First-principles data

At the r²SCAN level, a Ni_Si center (10-fold site) in orthorhombic RuIr₃Si₂ in Pmc2₁ (6.25% Ni-doped) shows an electronic density of states near the Fermi level (within about 0.4 eV) of 0.536 states/eV per atom.
At the r²SCAN level, a neutral Si_Sn center in trigonal ordered Sn₀.₀₆₂₅Ge₀.₈₇₅Si₀.₀₆₂₅ in P3m1 (64-site supercell, all Δμ = 0 relative to the elemental phases) shows a formation energy of -0.31 eV.
At the r2SCAN+D3(BJ) level, a B_Ge center in clinopyroxene magnesium metagermanate in C2/c (substitution level 1/8) shows a substitution energy E_sub of 0.66 eV.
According to HSE06+D3(BJ), a S_Se center (site 2 of 3) in monoclinic NiV₂Se₆ in C2/m (substitution level 1/18) has an electronic density of states near the Fermi level (within about 0.4 eV) of 0.173 states/eV per atom.
At the HSE03 level, monoclinic Na₂Tl₃Br₅ in C2/m (remark: doubtful) shows an electron band mass of 0.47 m_0.
At the PET-OMat-S (machine-learned potential) level, the (1 1 0) facet of tetragonal Ru₂RhAl₃ in P4/mmm (6.3 Å thick layer) shows a surface energy per unit area of 2.06 J/m².
According to HSE06, monoclinic BaHBr₂ in P2/m has a calculated widest band gap in the vicinity of the Fermi level of 5.789 eV and a calculated highest occupied to lowest unoccupied eigenvalue gap of 5.789 eV.
According to r2SCAN+rVV10, a neutral Alᵢ center in orthorhombic CaAl₂S₂Se₂ in Cccm (56-atom host supercell) has a net spin magnetization integrated over the cell of 1 μ_B and a maximum spin magnetic moment on a single atom of 0.329 μ_B.
At the HSE03 level, the (1 0 1) facet of tetragonal Ga₆Sn in P4/nbm (9.4 Å thick layer) shows an electronic density of states near the Fermi level (within about 0.2 eV) of 0.389 states/eV per atom.
At the PBEsol level, rhombohedral Zr₂Nb₂CN₃ in R3m shows a minimum optical phonon frequency ω_min at the Γ point (imaginary modes negative) of 124.4 cm⁻¹.
According to r²SCAN, monoclinic InAlGa₂P₃As in Pm has a bulk modulus K of 79 GPa.
At the HSE06 level, the (0 1 0) facet of monoclinic BaI₂O₆ in C2/c (7.9 Å thick layer) shows a surface energy per unit area of 0.31 J/m².
At the vdW-DF level, the (100) surface of Co2AgCu in I4/mmm (5.3 Å film) shows a net magnetization of 0.91 μB per atom.
At the HSE06 level, a neutral Ga_V center (site 1 of 2) in orthorhombic HfV₆Ga₆ in Immm (26-atom host supercell) shows an electronic density of states near the Fermi level (within about 0.4 eV) of 0.495 states/eV per atom.
At the AM05 level, a neutral Ce vacancy in CeRu2Ge2 in I4/mmm (25-atom cell, from the pure elements) (remark: doubtful: it includes the strain energy of another functional's geometry) shows a formation energy of 4.70 eV.
At the r²SCAN level, orthorhombic ZrPt₆Zn₅ in Cmmm shows a formation energy per atom of -0.73 eV per atom.